Calculated properties

[DFT-PBEsol] Mg3S2Se [P31m]: enthalpy of formation = -1.35 eV per atom
[DFT-PBEsol] TaNbAsP(010) surface [Imm2], thickness t = 5.1 Å: work function = 4.50 eV
[GFN1-xTB (tight binding)] In3P2As [P-3m1]: compression modulus = 97 GPa
[DFT-PBEsol] LaYSi [I4/mmm]: single-crystal elastic constant C33 = 133.4 GPa, single-crystal elastic constant C44 = 9.44 GPa